We ran PBEsol on the band of the O-C stretch of CH2 bonded to C and O (mixed with the C-C stretch of CH3 bonded to C; one mode per cell) at the reacting site after the step O-H* + SiMe3(OEt) → O-SiMe2(OEt)* + CH4 on alpha-cristobalite SiO$_{2}$ (101) surface carrying 4.9 × 10¹⁴ single silanols/cm² (1.6 nm² cell) (remark: such values missed their lab check in r2SCAN+rVV10; the product may have lower forms) and found that its harmonic wavenumber is 1042 cm⁻¹.